Relaxed structures from a DFT study of these cases:
- solid C4HF10Sb (SMILES FC(F)(F)[C](F)(F)[SbH][C](F)(F)C(F)(F)F); molecular crystal, an ordered model of a disordered crystal
- gaseous C4HF10Sb (SMILES FC(F)(F)[C](F)(F)[SbH][C](F)(F)C(F)(F)F); an ordered model of a disordered crystal

They can include metastable forms, forms that only their symmetry keeps from distorting, and reference structures, such as a clean host or a free molecule. Many lattices were held, and may come from another functional.

The crystal (C4HF10Sb), relaxed in rev-vdW-DF2 with the lattice free:
{"group": "P2_1/c", "cell": {"a": 6.551, "b": 14.637, "c": 10.021, "beta": 111.05}, "sites": [["C", "4e", 0.0215, 0.1319, 0.565], ["C", "4e", 0.0601, 0.2343, 0.6015], ["C", "4e", 0.3036, 0.0225, 0.1909], ["C", "4e", 0.4175, 0.0994, 0.1391], ["F", "4e", 0.0141, 0.7187, 0.526], ["F", "4e", 0.0734, 0.7416, 0.3241], ["F", "4e", 0.0895, 0.0436, 0.1586], ["F", "4e", 0.1048, 0.0814, 0.6862], ["F", "4e", 0.1223, 0.1063, 0.4739], ["F", "4e", 0.1947, 0.612, 0.9974], ["F", "4e", 0.3156, 0.5593, 0.6303], ["F", "4e", 0.3278, 0.101, 0.9923], ["F", "4e", 0.3649, 0.576, 0.3234], ["F", "4e", 0.3987, 0.0131, 0.3352], ["H", "4e", 0.4998, 0.2156, 0.6156], ["Sb", "4e", 0.4117, 0.2364, 0.2437]]}

A free molecule (4 C, 10 F, 1 H and 1 Sb atoms), relaxed in rev-vdW-DF2:
16
pbc="F F F"
H 2.044 0.273 1.068
F -2.919 1.382 1.998
F -1.965 2.608 0.439
F -2.399 0.483 0.059
F 2.508 -2.001 -0.704
F 2.367 -0.661 -2.446
F 1.321 -2.598 -2.452
F -0.683 -0.218 2.143
F -0.238 1.933 2.471
F -0.175 -1.738 -0.228
F -0.415 -0.547 -2.085
Sb 1.024 1.112 -0.056
C -2.001 1.371 1.006
C 1.676 -1.552 -1.676
C -0.597 0.996 1.517
C 0.453 -0.843 -1.054

A free molecule (4 C, 10 F, 1 H and 1 Sb atoms), relaxed in rev-vdW-DF2:
16
pbc="F F F"
H 1.759 0.179 -1.02
F 1.458 -2.39 2.877
F 2.722 -1.562 1.28
F 2.028 -0.265 2.919
F -0.425 2.01 -2.816
F -1.783 2.756 -1.252
F -2.54 1.395 -2.804
F -0.603 -0.71 2.169
F 0.103 -1.981 0.491
F -0.883 -0.599 -1.93
F -2.14 0.213 -0.289
Sb 0.749 1.004 0.121
C 1.676 -1.303 2.108
C -1.479 1.675 -2.018
C 0.434 -0.911 1.283
C -1.077 0.49 -1.12
